First-principles data

monoclinic HfMo$_{7}$(021) surface (C2/m, monoclinic) by r2SCAN => surface energy 3.0 J m⁻²
rhombohedral Au$_{12}$As (R$\bar{3}$, rhombohedral) by r2SCAN => volume 18 Å³ per atom
tetragonal Co$_{2}$Ni$_{7}$Si$_{3}$ (P4/mmm, tetragonal) by r2SCAN (remark: the magnetic order is undecided) => maximum magnetic moment on an individual atom 1.37 μB, J$_{s}$ 0.00 T, magnitude of the spin polarization at the Fermi level 0.00 %, magnetic energy difference ΔE = E$_{other}$ − E$_{FM}$ (lowest-energy other order) -2 meV per magnetic atom
Hf3Os2Hg2 (I4/mmm) by r2SCAN => ρ$_{calc}$ 16.43 g/cm3, E$_{compound}$ − E$_{competing}$ phases 56 meV/atom, cohesive energy 5.60 eV/atom, density of states at the Fermi level 0.50 per eV per atom
Zr5MnSi3 (P-62m) by r2SCAN => net magnetic moment μ 0.0 μ_B/atom
rhombohedral In$_{2}$Se$_{2}$S (R3m, rhombohedral) by r2SCAN+rVV10 => B$_{0}$ 35 GPa
triclinic SiC$_{2}$H$_{4}$F$_{4}$ (P$\bar{1}$, triclinic) by HSE06 => calculated smallest direct gap 6.48 eV
tetragonal zinc silicon nitride (P4$_{1}$2$_{1}$2, tetragonal) by r2SCAN => volume 11 Å³ per atom